First-principles data

α-As2Se3, substitutional Si on the As site (Si(As)), 4e site, 3-fold Se coordination, ⟨d⟩ = 2.42 Å | r²SCAN+rVV10 with HSE06 band edges (remark: a charge may not be stable; such peaks were too low in GaN; this method missed its lab check on levels) | emission peak if radiative (hole capture at charge -1): 0.73 eV
free pair of neutral copper and cesium atoms, lowest state found, a positive value means Cs is the positive end of the dipole | scalar-relativistic r²SCAN | dipole moment (2.4 Å apart): 7.18 D